Computed values

FeOCl-type titanium nitride bromide, 2D slab, layer count 1 by r2SCAN+rVV10 => conduction band minimum below the vacuum level 5.7 eV
CrB (chromium monoboride) (Cmcm, No. 63), (001) surface plane, 5.8 Å thick layer by DFT-PBEsol => WF 4.9 eV; vs experimental value: CrB (Cmcm): work function 3.02 eV (extrapolated to 0 K from linear high-temperature dependence)
TaWSi4 (Cmmm, No. 65), neutral Ta-on-W antisite, cell size N_atoms = 36 by DFT-PBEsol => density of states within about 0.4 eV of the Fermi energy 0.243 states/eV per atom
ordered Ta0.5Nb1.5O5 (Pm, No. 6) by DFT-PBE => volume 18 Å3/atom
HfGeSi2N4O2 (P1, No. 1) by DFT-PBE => ΔH_f -1.4 eV atom⁻¹
Ni6TlAlN2 (P4/mmm), neutral B interstitial, 40-atom cell by DFT (r2SCAN) => density of states within about 0.4 eV of the Fermi energy 0.418 states/eV per atom
In3AsSb2 (I-4m2) by DFT (LDA) => computed electronic band gap 0.0 eV
TaWC (P3m1, No. 156), (11-20) surface plane, 6.1 Å thick layer by DFT-PBE => WF 4.0 eV
CaPd2Ge2 (I4/mmm, No. 139), Pb dopant on a Ge site, 1 out of 10 by SevenNet-0 (machine-learned potential) => substitution energy E_sub 0.8 eV
theta-alumina, (100) surface plane, 17.4 Å thick layer by DFT-PBEsol => conduction band minimum below the vacuum level 2.4 eV; vs experimental value: Al2O3 (amorphous): electron affinity 3 eV
Ta6CN5 (Amm2) by DFT-PBE => lowest zone-center optical phonon frequency (negative if imaginary) 135.9 1/cm
HfO2 (hafnium oxide), slab model of the (100) surface, ~10 Å thick, outermost O replaced by Se by HSE06@PBE => computed minimum direct band gap 1.858 eV
SnS2 (Fd-3m), (001) surface, 5.2 Å film by DFT-PBEsol => mean nearest-neighbour (NN) spacing 2.476 angstrom, separation of the film's two opposite outermost atomic planes 2.937 angstrom, shortest interatomic distance d_min 2.460 angstrom
AgPd2AuSn2 (P-3m1, No. 164), (10-10) surface plane, 8.0 Å thick layer by DFT (r2SCAN) (remark: doubtful: it includes the strain energy of another functional's geometry) => γ_surf 0.6 J/m²
In3P2As (P3m1, No. 156), neutral In monovacancy (next to 3 As and 1 P), pure-element reservoirs, 24-atom supercell by DFT-PBE (remark: doubtful: it includes the strain energy of another functional's geometry) => formation energy E_f 2.2 eV
LiIO3 (P63) by HSEsol => computed widest gap in the density of states around E_F 4.925 eV, computed HOMO-LUMO gap 4.925 eV; vs experimental value: band gap 4.37 eV (298 K)